| formula | symmetry | system | theory | remark | result |
|---|---|---|---|---|---|
| a free-standing (111) film of 5 cation layers cut from polar orthorhombic (Pca21) Hf0.5Zr0.5O2 | - | polar axis c, Hf and Zr in alternate planes, with 1 × (OH⁻ added on the positive face and H⁺ added on the negative face) per 45 Å² cell | one-shot HSE06 on r²SCAN+rVV10 orbitals and geometries | not checked against measurements | E_surf (mean of both faces, relative to the crystal and free H2O at 0 K) 0.9 J/m²; ΔE vs. bulk m-phase (P21/c) and free H2O at 0 K 334.5 meV per cation; parent bulk phase energy with the monoclinic (P21/c) bulk set to zero 66.1 meV per cation; energy of reaction of the pristine film with H2O, per charge pair formed on its faces (negative if exothermic) -1.971 eV |
| Cl-terminated (-111) surface of monoclinic HfO2 with 9.2 Cl atoms per nm² | - | reaction Hf* + 4 Cl* + 2 NMe3(g) → Hf vacancy + HfCl4(NMe3)2(g) at a top Hf atom (originally bonded to 4 O and 3 Cl), A = 1.31 nm² per surface cell | rev-vdW-DF2//r²SCAN+rVV10 | not checked against measurements; includes the strain of a crowded layer; may include a rearrangement of the surface | overall reaction energy, normalised to the number of atoms removed -0.83 eV |
| N_O in amorphous In-Ga-Zn-O (In:Ga:Zn = 2:2:1) | - | in place of an O atom that was bonded to four In atoms at 2.10, 2.11, 2.16 and 2.65 Å | HISS | a learned potential made the glass; not checked against measurements, and a related check on crystals missed; one site in one model | (1+/1−) charge transition level below the CBM 1.55 eV; (1+/1−) charge transition level above the VBM 1.79 eV |
| Ce-substituted InGaZnO4 (R3m, 25% of the In sublattice, 3.1×10²¹ cm⁻³) | - | crystalline, Ga and Zn in distinct layers, ordered neutral dopants, lattice constants fixed at pristine r2SCAN values, SOC neglected | LAK on r²SCAN geometries | not checked against measurements; dopant states pin the Fermi level, so the carrier count is an estimate | Fermi energy EF above the conduction-band minimum (CBM) 0.598 eV |
| gas-phase reaction GeH3I → GeH2 + HI | - | - | PBE0-D3(BJ) | - | imaginary frequency of the transition state (absolute value) 482 1/cm; transition-state Ge-H bond length (bond being broken) 2.421 angstrom; transition-state Ge-I bond length (bond being broken) 3.082 angstrom; d(I-H) of the forming bond in the transition state 1.636 angstrom |
| diamond cubic Si | Fd-3m | interstitial Sc, charge 0, spin 3/2, about Td symmetry, nucleus: Si with 4 Si at 2.35 Å, 9.73 Å from the atom with the most spin, mean of 12 alike | DD-PBE0 on HSE06 geometries | the ground state is unsure; sensitive to the k-mesh | local spin population from Voronoi analysis 0.004 electrons |
| ionizing electron–Y(SiH3)Cl2 collision in the gas phase that yields the YCl2 cation, a neutral SiH3 fragment and 2 free electrons | - | - | ωB97M-V//ωB97X-D3(BJ) | not checked against measurements | reaction threshold energy from thermochemistry at 0 K 9.07 eV |
| hydrogen interstitial in a-Ga2O3 | - | 180-atom model no. 7, EF = E_CBM, chemical potential from ½H2 | DD-PBE0 | a learned potential made the glass; the activation energy is too high, to judge by measurements | E_f + Em (lowest formation energy, long-range migration barrier), q = +1 1.62 eV |
| AlMe2Cl adsorbed on GaN(0001), with H on three in four of the top Ga atoms | - | not dissociated, surface concentration 0.95E14 cm-2 | ωB97M-V//r²SCAN+rVV10 | not checked against measurements; the slab has an unscreened polarization field; counts from the monomer, though the vapour can be largely dimers; a bond of the surface opens | adsorbate binding energy Eb (more negative = stronger binding) -1.91 eV |
| Ge dangling bond backed by two Si and one Ge near the interface of SiO2 on relaxed Si0.25Ge0.75(001) | - | 1.4 angstroms inside the Si0.25Ge0.75 from interface 1 | DFT (r2SCAN) | one site in one model; the same calculation in HSE06 failed its lab check on Si and SiC | (0/-1) charge transition level above the VBM of Si0.25Ge0.75 0.29 eV |
| a free-standing (001) film of 6 cation layers cut from brookite (Pbca) TiO2 | - | indexed on a 9.2 × 5.4 × 5.1 Å cell, at +2% biaxial strain, bare | LDA on r²SCAN+rVV10 geometries | not checked against measurements | E_surf (mean of both faces, relative to the equally strained crystal) 1.2 J/m²; abs. face-to-face vacuum-level offset 0.00 eV |
| non-crystalline Si3N4 with 4.3 surface NH2 and 4.3 surface NH per square nanometer | - | reaction N-H* + Hf(NMe2)4 → N-Hf(NMe2)3* + HNMe2 (Hf(NMe2)4 = tetrakis(dimethylamido)hafnium) at a full inhibitor layer of 1,2,4-triazole (bound by triazole + NH2* → C2H2N3* + NH3; 3.4 per nm²), less one molecule per cell,, supercell area 1.16 nm², p_gas = 10 Pa | transition-state theory on HSE06-D3(BJ)//r²SCAN+rVV10 | not checked against measurements; its edge-sharing tetrahedra may be unusually reactive; one patch of a glass that a learned potential made; the slab has a lower form; with estimated vibrations | log10(net TOF / s⁻¹) at 150 °C, without competing reactions -4.8; log10(net TOF / s⁻¹) at 250 °C, without competing reactions -5.0; log10(net TOF / s⁻¹) at 350 °C, without competing reactions -5.2 |
| the reaction Ru(MeCp)2(g) + 24 O3(g) → Ru(s) + 12 CO2(g) + 7 H2(g) + 24 O2(g) | - | - | ωB97M(2) with measured sublimation enthalpies | the same calculation in ωB97M-V missed its lab check | reaction enthalpy ΔH at T = 298 K -93.69 eV |
| reaction 53/16 Mo3Si(s) + SiH3N(CH3)2(g) → 19/16 Mo5Si3(s) + 1/4 Si3N4(s) + 2 Mo2C(s) + 9/2 H2(g) | - | - | rev-vdW-DF2 | not checked against measurements | reaction energy (electronic) -1.66 eV; Gibbs reaction energy at 200 °C, all gases at 1 bar each -4.09 eV; Gibbs reaction energy at 300 °C, all gases at 1 bar each -4.44 eV; Gibbs reaction energy at 400 °C, all gases at 1 bar each -4.81 eV |
| H/Ge(100)-(2×1) at one H per dimer atom | - | GeH4 adsorbed, supercell area 1.28 nm², p_gas = 10 Pa | transition-state theory on optB88-vdW//r²SCAN+rVV10 | not checked against measurements | log10 of the fractional coverage of physisorbed or chemisorbed intact molecules in equilibrium with the gas at 250 °C, not counting reactions -8.1 |
| reaction Ti(N(CH3)2)(Cp)* → Ti(N(CH3)2)* + (Cp)* on Si-terminated TiSi(210) (axes b < c < a) | - | - | r²SCAN+rVV10//rev-vdW-DF2 | the same calculation in rev-vdW-DF2 missed its lab check | reaction barrier measured from the adsorbed reactant 2.27 eV |